Calculated properties

Calculations on neutral V_S in orthorhombic palladium disulfide (Pd-rich limit, 24-atom supercell) with rev-vdW-DF2 yield a defect formation energy of 1.5 eV. Calculations on GaSbP6 [R3m] with PET-OMAD-S (machine-learned potential) yield a volume of 19 Å^3/atom. Calculations on WMo2C3 [P-6m2] with LDA yield a density of states within about 0.2 eV of the Fermi energy of 0.190 states/eV per atom, a Hill-averaged shear modulus G_H of 277.0 GPa, a VRH Young's modulus of 675.0 GPa, a C11 of 701.7 GPa, a C12 of 240.1 GPa and a C13 of 194.4 GPa. With PBE+D3(BJ), we obtain for Bi_Se (next to 1 Sn and 2 Ti) in SnTiSe4 [P2/m] (1 out of 16) a density of states within about 0.4 eV of the Fermi energy of 0.305 states/eV per atom. With PBEsol, we obtain for a neutral Ga vacancy (site 2 of 2) in InGa2AlO6 [R3] (40-atom cell, from the pure elements) a defect formation energy of 9.5 eV. Calculations on LiGaTe2 [R3m] with PET-OMat-S (machine-learned potential) yield a Hill-averaged shear modulus G_H of 9.50 GPa, a VRH Young's modulus of 25.09 GPa, a C11 of 44.80 GPa, a C12 of 22.85 GPa, a C13 of 10.91 GPa and a C33 of 35.18 GPa. With LDA, we obtain for Se_P (site 1 of 4) in SnCu4P10 [R3m] (1 out of 20) (remark: doubtful: it includes the strain energy of another functional's geometry) a substitution energy of 0.8 eV. Calculations on a neutral W vacancy in TaW2Si6 [C2/m] (27-atom cell, from the pure elements) with AM05 (remark: doubtful: it includes the strain energy of another functional's geometry) yield a defect formation energy of 3.9 eV. Calculations on TiHf2C3 [Cmmm] with PET-MAD-S 1.6 (machine-learned potential) yield a compression modulus of 223 GPa. With r²SCAN, we obtain for the (100) facet of TiHfCSi [Pmn21] (4.6 Å thick) a work function of 3.3 eV. Calculations on the (11-20) facet of BiTlSeTe [R3m] (6.6 Å thick) with PBEsol yield a CBM depth below vacuum of 4.2 eV. Calculations on In2NAs [P3m1] with r²SCAN yield a heat of formation of 0.0 eV per atom.